hydroxylated rutile SnO2(110) with 4.7 terminal and 4.7 bridging OH per nm², Ga atom (in C2H5Ga; bonded to C, and to 4 O of the surface) of the adsorbed product of the step O-H* + O-GaEt2* → (O)2GaEt* + C2H6 (earlier: GaEt3 binds at O-H and loses Et as C2H6), surface coverage 0.78 nm⁻²
functional: HSE06 ΔSCF on r2SCAN+rVV10 geometries
remark: not checked against measurements; the product may have lower forms
ΔE_B(Ga 2p3/2) referenced to Ga bonded to 3 C in gas-phase Ga(C2H5)3: 0.39 eV

gaseous SiF2(NiPr2), name: (diisopropylamido)difluorosilicon
functional: ωB97M-V//ωB97X-D3(BJ)
remark: not checked against measurements; the ion is at best metastable
AIE: 6.59 eV

hydroxylated α-cristobalite SiO2(101) (single silanols, 4.9 OH/nm²), band of the antisymmetric C-H stretch of CH3 bonded to Hf (2 modes per cell) at the reacting site after the step O-H* + HfCp2Me2 → O-Hf(C5H5)2Me* + CH4, 1.6 nm² supercell
functional: r2SCAN+rVV10
remark: not checked against measurements; the product may have lower forms
infrared band strength per cell for out-of-plane polarisation: 11 km/mol

interstitial O near the interface of amorphous HfO2 on amorphous In2O3, 2.3 Å into the amorphous In2O3 from interface 2, bonded to 1 In + 1 O at charge +2, bonded to 3 In at charge -2
functional: DFT-r2SCAN
remark: one site in one model; the defect moves or rebonds away from this site; not converged with the cell's size; its depth differs with its charge; the same calculation in HSE06 missed its lab check
effective Hubbard correlation energy U of the defect at charge 0: 0.78 eV
effective Hubbard correlation energy U of the defect at charge -1: -0.18 eV

initial complex formed between WOCl4 and CH3CH2OH in the gas phase before protolytic cleavage to WO(CH3CH2O)Cl3 and HCl, S = 0
functional: ωB97X-D3(BJ)
r(W–Cl) of the scissile bond: 2.32 angstrom
MBO of the W–Cl bond that breaks in the reaction: 1.02
r(H–O) of the scissile bond: 0.97 angstrom
MBO of the H–O bond that breaks in the reaction: 0.93
distance between the W and O atoms that become bonded in the reaction: 2.37 angstrom
Mayer bond order of the new W–O bond made by the reaction: 0.26

amorphous indium-zinc oxide (1:1 In:Zn), O atom (of those within 4 Å) whose 1s level changes most at an O vacancy (charge 0)
functional: r2SCAN with half a core hole
remark: such values missed their lab check; a learned potential made the glass; some sites may ionize in a larger cell; some sites aren't minima in HSE06; some sites include a lasting rearrangement of the glass
variability (1 SD) of the shift in the intensity-weighted mean energy of the O K-edge absorption across 25 sites: 0.19 eV
defect-induced shift of the O K-edge XANES centroid for the same atom (mean of the 10 sites with 2 In + 2 Zn coordination): -0.21 eV
defect-induced shift of the O K-edge XANES centroid for the same atom (mean of the 3 sites with 3 In + 1 Zn coordination): -0.06 eV
defect-induced shift of the O K-edge XANES centroid for the same atom (mean of the 7 sites with 1 In + 3 Zn coordination): -0.16 eV

initial complex formed between TaF5 and CH3CH2OH in the gas phase before protolytic cleavage to Ta(CH3CH2O)F4 and HF, S = 0
functional: r2SCAN-D4//ωB97X-D3(BJ)
remark: not checked against measurements
relative enthalpy at 298 K (vs. separated reactants): -108.1 kJ mol⁻¹

atomic H on the Ni-terminated δ-Ni2Si(100) surface, axes b < a < c, the most weakly bound atom of an adsorbed layer of 9.6 H atoms/nm² (5 per cell), with the others left on the surface, most stable site
functional: rev-vdW-DF2
remark: metastable, as a structure with two adatoms bonded lies lower
H z-coordinate relative to the top atoms of the clean slab (positive towards vacuum): 0.70 angstrom
closest hydrogen–nickel contact distance: 1.59 angstrom
closest hydrogen–silicon contact distance: 1.70 angstrom
minimum separation between this H and the remaining H adatoms: 2.19 angstrom
q_Bader(H): -0.41 e

γ-InSe (R3m) doped with As on 3.12% of the Se sites (5.3×10²⁰ cm⁻³), bulk layered crystal, periodic array of neutral dopants, site beside 3 In (in its layer's lower half, along z), at the undoped r2SCAN+rVV10 lattice, site symmetry 3m
functional: r2SCAN on r2SCAN+rVV10 geometries
remark: not checked against measurements; another form is close in energy, and other methods may prefer it
spin-orbit correction to the Fermi level's depth below the valence band maximum of the undoped host with rigid bands at the same hole density: 0.013 eV

germanium (100)-(2×1) with a single hydrogen on each dimer atom, after 0.8 H per nm² are replaced by chlorine, removal of one surface atom as GeCl(g), surface unit cell of 1.28 nm²
functional: r2SCAN+rVV10
remark: not checked against measurements; an upper bound
energy required for removal at the least strongly held site found, any ligands being taken from the surface: 5.12 eV

single N atom inserted into amorphous Al60Ti40, in one cell, at the highest saddle of the easiest endless path, with nearby atoms Al 1.83, Ti 1.94, Ti 2.01, Ti 2.14, Ti 2.17 Å away, without zero-point energy
functional: RPBE on rescaled r2SCAN geometries
remark: not checked against measurements; for H in metallic glasses such barriers are mostly above the measured ones; a learned potential made the glass
per-atom activation energy of the permeation coefficient with N2 gas as the reference state: -0.50 eV
diffusion activation energy: 1.81 eV

amorphous In-Ga-Zn oxide (In:Ga:Zn = 1:4:1), O atom (neighbours Ga at 1.86 Å (which has 4 O), Ga at 1.97 Å (5 O), In at 2.06 Å (5 O)), defect-free, quenched sample 3, 1 eV broadening, energy scale calibrated to ZnO's measured peak
functional: LAK with a full core hole on r2SCAN geometries
remark: such values missed their lab check; a learned potential made the glass
O K-edge absorption threshold (taken at a cross-section of 0.25 Mb): 532.21 eV
E_centroid (O K-edge XAS, 528–548 eV): 538.80 eV
position of the 1st of 2 absorption peaks at the O K edge: 535.9 eV
O K-edge XAS peak position (peak 2 of 2): 544.4 eV

α-Al2O3 (R-3c, no. 167), Mg–C complex (MgAl–CO), charge 0, spin 1/2, about C1 symmetry, nucleus: C with 1 O at 1.57 Å and 3 Al at 1.94 to 2.05 Å, part of the defect and with the most spin
functional: DFT-HSE06
¹³C hyperfine tensor eigenvalue with the smallest absolute value: -6.68 MHz
intermediate-magnitude principal value of the ¹³C hyperfine tensor: -9.48 MHz
¹³C hyperfine tensor eigenvalue with the largest absolute value: 211 MHz
core spin-polarisation contribution to the ¹³C Fermi contact term: -82.0 MHz

amorphous InGaZnO4 quenched at 3 K/ps, H atom (neighbours Zn at 1.61 Å (which has 3 O), In at 2.02 Å (4 O); nearest O at 2.59 and 2.65 Å) at an O vacancy with one H 2.1 Å away (charge -1; as H on metal; the missing O was bonded to 2 In, 1 Ga and 1 Zn; the metals nearest to the vacant site are In at 1.3 Å, In at 2.1 Å, Ga at 2.3 Å, Zn at 2.7 Å and Ga at 3.4 Å)
functional: DFT-r2SCAN
remark: such values missed their lab check, which had only other elements; a learned potential made the glass; metals trap two of the electrons, and in HSE06 such forms are almost never as stable as charge +1
²H quadrupole coupling C_Q (eQV_zz/h): 0.062 MHz
electric-field-gradient (EFG) asymmetry η: 0.24

B at the Σ3 (112) coherent twin (symmetric tilt about [1-10]) in bcc W, interstitial impurity, 8.13 impurity atoms per nm²
functional: DFT-r2SCAN
shortest B–W interatomic distance: 2.10 angstrom
Q_Bader of solute B: -1.19 e
additional expansion perpendicular to the boundary plane vs. the clean boundary: 0.39 angstrom

gaseous RuH(hfac)(CO)2, name: dicarbonyl(hexafluoroacetylacetonato)hydridoruthenium
functional: binary-encounter-Bethe (BEB) theory on G0W0 levels//ωB97X-D3(BJ)
remark: not checked against measurements
maximum total electron ionization cross section σ_max: 29.6 Å²
position of the maximum in the electron ionisation cross-section: 100 eV